{"compound": "YSc₂InN₄", "space_group": "I4̄m2", "system": "[110] axis strained uniaxially by -1%", "method": "PBEsol", "min. optical phonon freq. at Γ (imag. as negative) [1/cm]": 141.5}
{"compound": "TaRu₁₁", "space_group": "R32", "method": "GFN1-xTB (tight binding)", "min. optical phonon freq. at Γ (imag. as negative) [1/cm]": 104.3}
{"compound": "L12 ScPd3", "space_group": "Pm-3m", "method": "PBE", "min. optical phonon freq. at Γ (imag. as negative) [1/cm]": 129.1}
{"compound": "AlCu", "space_group": "Pmmn", "system": "+1.2% (010) biaxial strain", "method": "EAM (force field)", "remark": "doubtful: it relaxed to a cell whose proportions differ from the given one's by over 8%", "min. optical phonon freq. at Γ (imag. as negative) [1/cm]": 94.93}
{"compound": "CdZnSe2", "space_group": "R3m", "system": "+1.5% biaxial strain in the (0001) plane", "method": "SevenNet-l3i5 (machine-learned potential)", "min. optical phonon freq. at Γ (imag. as negative) [1/cm]": 43.56}
{"compound": "ordered AlSe₀.₅S₀.₅", "space_group": "P6̄m2", "method": "PET-OMat-S+D3(BJ) (machine-learned potential)", "min. optical phonon freq. at Γ (imag. as negative) [1/cm]": 27.43}
{"compound": "LiBSe₂", "space_group": "P3m1", "system": "+3% biaxial strain in (0001), no Poisson relaxation", "method": "MACE-MPA-0 (machine-learned potential)", "min. optical phonon freq. at Γ (imag. as negative) [1/cm]": 79.58}
{"compound": "FeBi2SnO6", "space_group": "R3", "method": "SevenNet-0 (machine-learned potential)", "min. optical phonon freq. at Γ (imag. as negative) [1/cm]": 75.13}
{"compound": "NiCuSn₈", "space_group": "C222", "method": "SevenNet-l3i5 (machine-learned potential)", "min. optical phonon freq. at Γ (imag. as negative) [1/cm]": 31.43}
{"compound": "chalcopyrite MgSnAs₂", "method": "PET-OMat-S (machine-learned potential)", "min. optical phonon freq. at Γ (imag. as negative) [1/cm]": 61.29}
{"compound": "ordered Ge₀.₇₅Si₀.₂₅", "space_group": "P4̄m2", "system": "-3% (100) biaxial strain", "method": "PBEsol", "min. optical phonon freq. at Γ (imag. as negative) [1/cm]": 72.39}
{"compound": "Ba2AgSb", "space_group": "Fm-3m", "system": "+3.38% shear strain between [110] and [001]", "method": "revPBE+D3(BJ)", "min. optical phonon freq. at Γ (imag. as negative) [1/cm]": 63.65}